rev-vdW-DF2 predicts that monoclinic InPS$_{3}$ (C2/m, monoclinic) (keeping the AgPS$_{3}$ lattice) has an electron band mass of 1.26 m₀. PBEsol predicts that tetragonal HfTaN$_{2}$ (P4/mmm, tetragonal) has an electronic density of states near the Fermi level (within about 0.2 eV) of 0.385 states/eV per atom and an average electron speed at the Fermi level of 9.414 10⁵ m/s. LDA predicts that PrMn3C2 (P6/mmm) (on the lattice of PrRu3C2) has a total magnetic moment per atom of 0.5 μ_B/atom. SevenNet-l3i5 (machine-learned potential) gives NbSi2C3 (Imm2) a Voigt–Reuss–Hill shear modulus of 67.90 GPa, a Hill-averaged Young's modulus of 180.9 GPa, a Hill-averaged Poisson ratio of 0.332, a v$_{L}$ (polycrystal) of 7.805 km s⁻¹, a transverse acoustic velocity v$_{T}$ in polycrystalline form of 3.915 km s⁻¹ and a θ$_{D}$^el of 578.1 K. PBE gives cubic YTaReZn (F-43m, cubic) an electronic density of states near the Fermi level (within about 0.2 eV) of 0.721 states/eV per atom and an average electron speed at the Fermi level of 3.308 10⁵ m/s. PET-OMat-S (machine-learned potential) predicts that HfNbO₄ (P4̄m2, tetragonal) has a volume per atom of 11 A^3/atom. rSCAN predicts that orthorhombic VSClBr (Imm2, orthorhombic) (remark: doubtful: it includes the strain energy of another functional's geometry) has a heat of formation of -1.0 eV/atom. PBEsol gives tetragonal Sr$_{2}$PbTiO$_{6}$ (P4mm, tetragonal) (uniaxial strain ε = +1% along [100]) a length of lattice vector c of 8.951 Å, a ρ of 6.248 g/cm3, an avg. NN distance r$_{NN}$ of 2.097 Å, a distance from oxygen to the closest atom in its first coordination shell of 1.749 Å and a longest O bond length in the first coordination shell of 2.105 Å.